Simulation summary

| Compound | Space group | System | Method | Remark | Result |
|---|---|---|---|---|---|
| Sr2CeZrO6 | R3 | - | r2SCAN | - | shear modulus 45 GPa; Young's modulus of elasticity 120 GPa |
| CdAl3SiP5 | P21 | - | r2SCAN | - | optical dielectric constant calculated with r2SCAN 8.17 |
| CaMgSbCl | R-3m | - | HSE06 with spin-orbit coupling where it matters, at 300 K | - | HSE06 hole DOS mass 0.81 m_0 |
| NaCo3GeO8 | R-3m | element: O, hole: whole | r²SCAN, with a whole hole | - | cross-section σ at the first oxygen K-edge NEXAFS peak with a full 1s hole 1.400 Mb |
| Hg4Te3S | P-4m2 | - | r²SCAN+rVV10 | - | calculated density 7.82 g/cc; formation energy ΔE_cp relative to the most competing phases 30 meV/atom; energy of cohesion 1.85 eV/atom; total density of states (TDOS) at E_F 0.01 per eV per atom |
| RbPaSb2 | R-3m | - | r²SCAN+rVV10 | - | calculated density 6.23 g/cc; formation energy ΔE_cp relative to the most competing phases 22 meV/atom; energy of cohesion 3.91 eV/atom |
| TaB(131) slab | Cmcm | - | PBEsol | - | surface formation energy 3.80 J/m^2 |
| Be4TeSe3 | P3m1 | (11-20) surface | r²SCAN+rVV10 | - | surface formation energy 0.51 J/m^2 |
| LaAg2VO5 | I4/mcm | - | PBEsol | - | calculated density 6.29 g/cc |
| NiPd5(102) slab | P4/nmm | - | r2SCAN | - | surface formation energy 1.78 J/m^2 |
| InGaTeO6 | P-31c | - | HSEsol | - | volume 11.1 Å^3/atom |
| Ba4PbO6 | R-3c | - | r2SCAN | - | calculated density 6.89 g/cc; formation energy ΔE_cp relative to the most competing phases 1 meV/atom; energy of cohesion 4.96 eV/atom |
| Ti2CuSb3(110) slab | P-4m2 | slab: large | r2SCAN | - | energy of hydrogen adsorption with the regularized-restored SCAN (r²SCAN) functional -0.30 eV; ΔE_ads(CH3) at the r²SCAN level 0.95 eV; r²SCAN adsorption energy difference ΔE_H − ΔE_CH3 -1.25 eV |
| Ta3V10S25 | P-3m1 | - | r2SCAN | - | incompressibility 38 GPa |
| SrAgSeF | P4/nmm | - | r²SCAN+rVV10 | - | net magnetic moment μ 0.00 μB/atom |
| Ba10Au3I17 | P21/m | - | r²SCAN+rVV10 | - | calculated density 5.69 g/cc; energy of cohesion 3.81 eV/atom |
| ordered Mg0.5Cd0.5As2(101) slab | F222 | - | r2SCAN | - | surface formation energy 0.62 J/m^2 |
| LaNb7S16 | Pmma | - | r²SCAN+rVV10 | - | E_form -1.23 eV/atom |
| Ta3W5Mo4(221) slab | C2/m | - | r2SCAN | - | WF 4.69 eV |
| Cd(OH)Cl | P63mc | gap: G0W0, wavelength: 589, thickness: 500 | r²SCAN+rVV10 with independent particles and G0W0's gap, where absorption reaches 1 per μm | 0.46 eV above the gap | photon energy at which the absorption coefficient reaches 1 μm⁻¹ 5.39 eV |
| RaCa7W8O32 | P-4 | - | r²SCANh | - | calculated energy gap 5.55 eV |
| Lu2CrO6 | Pc | - | r2SCAN | - | shear modulus 51 GPa; Young's modulus of elasticity 132 GPa |
| Sc2Os3Al(10-11) slab | P63/mmc | - | r2SCAN | - | WF 3.55 eV |
| TiAl3 | I4/mmm | - | r2SCAN | - | net magnetic moment μ 0.00 μB/atom |